First-principles data

Ni-Al divacancy in Ni2Al3 (P-3m1) was studied in RPBE + transition-state theory with r2SCAN vibrations (remark: the same calculation in r2SCAN missed its lab check on diffusion in compounds; a lower path may exist), where its lg D of the migrating defect in the [001] direction (c axis), D in cm² s⁻¹, 300 °C equals -12.8.
a free-standing (001) film of 6 cation layers cut from polar orthorhombic (Pca21) ZrO2 (polar axis c, with 2 × (F⁻ added on the positive face and O replaced by F on the negative face) per 27 Å² cell, faces named by its polarization as cut) was studied in r2SCAN+rVV10 (remark: not checked against measurements; the film left that phase as it relaxed, and what it became depends on the search), where its interlayer spacing between cation layers 1 and 2 (numbered from the positively polarized surface) equals 2.598 Å, its interlayer spacing between cation layers 2 and 3 (numbered from the positively polarized surface) equals 2.616 Å, its interlayer spacing between cation layers 3 and 4 (numbered from the positively polarized surface) equals 2.614 Å, its interlayer spacing between cation layers 4 and 5 (numbered from the positively polarized surface) equals 2.616 Å and its interlayer spacing between cation layers 5 and 6 (numbered from the positively polarized surface) equals 2.598 Å.
The V_O–H_i center in zinc oxide (charge +1, C3v symmetry, local vibrational mode: the highest of 2, 2-fold degenerate) was studied in PBEsol at r2SCAN's lattice (remark: the H fills the vacancy), where its harmonic mode frequency ω (72-site supercell, Brillouin zone sampled at one point) equals 864 1/cm.
Within r2SCAN ΔSCF on r2SCAN+rVV10 geometries, a C atom (bonded to 3 H and Si; C-Si 1.87 Å; one of 5 alike) of intact adsorbed SiMe3(NHSiMe3) on SiO2 (amorphous, dried, strained and exposed Si, free OH: 1.4/nm²) (coverage 0.69 per nm²) (remark: its lab check passed, but had no case like this; one small patch, and a learned potential made the glass; the surface is metastable, as it has a lower form) is found to have a C 1s binding energy (referenced to the vacuum level of the adsorbate-free surface, calibrated to one measured line) of 290.58 eV.
An O atom (neighbours Zn at 1.97 Å (which has 4 O), In at 2.07 Å (5 O), Zn at 2.07 Å (4 O), In at 2.20 Å (5 O)) in non-crystalline InGaZnO4 formed by cooling at 270 kelvin per picosecond (defect-free, quenched sample 5) was studied in r2SCAN ΔSCF (remark: not checked against measurements; a learned potential made the glass), where its O 1s binding energy relative to the average for oxygen in the defect-free film equals 0.52 eV.
the formation of [Te(HPO4)(OH)5]⁻ and H2O from [TeO(OH)5]⁻ and H3PO4 in aqueous media (ligand, in any protonation state: phosphate) was studied in ωB97M-V/SMD//B3LYP-D4 with 12 explicit outer waters (remark: not checked against measurements, and ωB97M-V/SMD's mean absolute error on binding constants is 1.8 log units), where its logarithm of the equilibrium constant (log_10 K) at 25 °C equals 1.1 and its standard reaction free energy ΔG° at 25 °C equals -6.3 kJ mol⁻¹.
Al on Sn's site next to a vacancy of O in rutile SnO2 (P42/mnm) (charge +2, spin 1/2, about Cs symmetry, nucleus: Sn with 6 O at 2.04 to 2.13 Å, 4.61 Å from the atom with the most spin, mean of 2 alike) was studied in DD-PBE0 on HSE06 geometries (remark: the isotropic part lacks core polarization), where its isotropic ¹¹⁹Sn hyperfine coupling constant A_iso equals 28.8 MHz and its A_dip(¹¹⁹Sn) (A∥ = A_iso + 2A_dip) equals -2.18 MHz.
Within transition-state theory on optB88-vdW//r2SCAN+rVV10, the reaction [C2H3O2]* + Ru(PhEt)(Et-chd) → [C2H3O2]Ru(PhEt)* + Et-chd (Ru(PhEt)(Et-chd) = (1-ethyl-1,4-cyclohexadiene)(ethylbenzene)ruthenium) at a full inhibitor layer of acetic acid (bound by AcOH → C2H3O2* + ½ H2; 7.6 per nm²), less one molecule per cell, on Ru (0001), bare (1.57 nm² cell, gas at 10 Pa) (remark: not checked against measurements; from a constrained structure, not a true saddle; with estimated vibrations) is found to have an Arrhenius activation energy of the surface reaction starting from the adsorbed state at 250 °C of 2.35 eV, a log10 of the surface reaction rate constant relative to the adsorbed state, k in s⁻¹, T = 250 °C of -7.6 and a log10 of the fraction of impinging molecules that react at 250 °C of -22.8.
Within r2SCAN + Landauer transport, the Σ9 (111)/(-1-15)[1-10] asymmetric tilt grain boundary in fcc Cu (remark: this method missed its lab check; a lower structure may exist) is found to have a RA product of 0.143 fΩ m², a R̄ (incident from (111) grain) of 13.3 %, a R̄ (incident from (-1-15) grain) of 14.4 % and a ballistic Landauer conductance per unit area of 0.9677 ×10¹⁵ S/m².
the reaction Ta(N(CH3)2)3(NH2)* → Ta(HN(CH3)2)(N(CH3)2)2(NH)* on N-terminated ε-TaN(10-11) was studied in rev-vdW-DF2 (remark: this method missed its lab check), where its activation barrier relative to the adsorbed reactant equals 1.86 eV.
An O atom (bonded to 3 In and 2 Zn at 2.01 to 2.61 Å) in amorphous In-Ga-Zn oxide (In:Ga:Zn = 5:1:3) (defect-free, quenched sample 2) was studied in LAK on r2SCAN geometries (remark: such values missed their lab check; a learned potential made the glass), where its oxygen-17 quadrupolar coupling C_Q equals 3.34 MHz.
Within r2SCAN+rVV10, Bi on Mo's site in 2H-MoS2 (P63/mmc) (remark: this charge state isn't settled) is found to have a Bader charge on Bi for defect charge state q = -1 of 1.28 e.
Within LAK on r2SCAN geometries, an O atom (bonded to 1 In, 2 Ga and 1 Zn; 3.49 Å from the defect) at interstitial H (charge -1; as a hydroxyl; nearest metals In at 2.5 Å, In at 2.7 Å, Ga at 2.8 Å, In at 2.8 Å and In at 2.9 Å) in amorphous In-Ga-Zn oxide (In:Ga:Zn = 2:2:1) (remark: such values missed their lab check; a learned potential made the glass; metals trap two of the electrons, and in HSE06 such forms are almost never as stable as charge +1) is found to have an oxygen-17 quadrupolar coupling C_Q of 1.91 MHz.
Within r2SCAN+rVV10 with PBEsol's Born charges and ε∞, the perovskite modification of CaTiO3 ((001) film at +1% biaxial strain, space group P1, pseudocubic axes a ≤ b, single domain at 0 K and fixed strain) (remark: this method missed its lab check; functionals disagree on how polar it is; the cell is polar, so this may be a frozen ferroelectric's response; r2SCAN+rVV10 overestimates undoped CaTiO3's permittivity) is found to have a directionally averaged static relative permittivity εr of 230, a total (electronic + ionic) out-of-plane dielectric constant of 160, a total (electronic + ionic) dielectric constant along a of 225, a b-axis static k value of 304 and a static dielectric constant along c of 160.
Within B3LYP-D4/C-PCM, the fourth transition state in the aqueous cleavage of the Hf-O bond of Hf(OH)2F-OHf(OH)3 (a cluster model of HfO2) by H2O2 (keeping its O-O bond) (3 further explicit waters, etchant at 1 mol/L, a path on which the metal first binds the new group; at this point: Hf-O forms and H transfer) is found to have an internuclear distance of the scissile Hf–O bond to the leaving group of 2.366 Å, a magnitude of the imaginary vibrational frequency of 563 1/cm, a forming Hf–O bond distance of 2.169 Å and a ∠(incoming group···central atom–leaving group) of 83 °.
An O atom (bonded to 2 In, 1 Ga and 1 Zn; 3.63 Å from the defect) at interstitial H (charge +1; as a hydroxyl; nearest metals Ga at 2.4 Å, In at 2.7 Å, Ga at 2.8 Å, In at 2.8 Å and In at 2.8 Å) in a-InGaZnO (In:Ga:Zn = 4:2:3) was studied in LAK on r2SCAN geometries (remark: such values missed their lab check; a learned potential made the glass), where its oxygen-17 quadrupolar coupling C_Q equals 3.52 MHz.